Task: estimate the PBEsol result for Sc2In2AlN5 [R3m] ((0001) biaxial strain, ε = +1.6%).
Answer: hole conductivity effective mass (directional harmonic mean) 0.608 m₀, strain energy per atom 7.786 meV/atom and average in-plane stress (tensile positive) 7.029 GPa

Task: estimate the LDA result for ordered Ga1.5Al0.5O3 [Cm] ([001] axis strained uniaxially by -2%).
Answer: volume per atom 10 Å³ per atom

Task: estimate the rSCAN result for antiperovskite Cr3PtN ((111) biaxial strain, ε = +3.6%).
Answer: average DOS within approximately ±0.2 eV of the Fermi level 1.054 states/eV per atom, near-EF spin polarization 44.72 % and maximum site-projected spin moment 2.229 Bohr magnetons

Task: estimate the PBEsol result for ordered Zn0.5Hg0.5S [P3m1].
Answer: crystal density 6.170 g/cc, mean nearest-neighbour distance 2.378 Å, a-axis lattice constant 3.949 Å, c lattice constant 6.579 Å and average distance from the Zn site to its 4 nearest neighbors 2.364 Å